{"formula": "Bi2O2ClBr", "sg": "P4mm", "case": "sheet, 2 layers", "xc": "r²SCAN+rVV10", "CBM effective mass [m0]": 0.27}
{"formula": "monoclinic Mo3S2Se3Te", "sg": "No. 8", "case": "sheet, 2 layers thick", "xc": "r²SCAN+D3(BJ)-ATM+SOC", "CBM effective mass [m0]": 0.50}
{"formula": "In2SnTeO8", "sg": "Cmmm", "xc": "r2SCAN meta-GGA", "CBM effective mass [m0]": 0.22}
{"formula": "monoclinic CaMg5Se6", "sg": "No. 12", "xc": "HISS+SOC", "CBM effective mass [m0]": 0.34}
{"formula": "hexagonal ScGaO3", "sg": "No. 185", "xc": "DFT (PBEsol)", "CBM effective mass [m0]": 0.43}
{"formula": "zircon-type yttrium arsenate", "xc": "WC", "CBM effective mass [m0]": 0.46}
{"formula": "triclinic MgBe3Cd2Se6", "sg": "No. 1", "xc": "r2SCAN meta-GGA", "CBM effective mass [m0]": 0.21}
{"formula": "triclinic Ag6Ga4Al2Se9S3", "sg": "No. 1", "xc": "r2SCAN meta-GGA", "CBM effective mass [m0]": 0.15}
{"formula": "orthorhombic CdNiF4", "sg": "No. 65", "xc": "DFT (PBEsol)", "CBM effective mass [m0]": 1.26}
{"formula": "trigonal MnPd2O6", "sg": "No. 162", "case": "sheet, 2 layers thick", "xc": "r²SCAN+rVV10", "CBM effective mass [m0]": 0.85}
{"formula": "monoclinic ordered MoSe0.5Te1.5", "sg": "No. 8", "case": "sheet, 2 layers thick", "xc": "r²SCAN+rVV10", "CBM effective mass [m0]": 0.67}
{"formula": "monoclinic MgCdHgTe3", "sg": "No. 8", "xc": "SCAN+rVV10", "CBM effective mass [m0]": 0.08}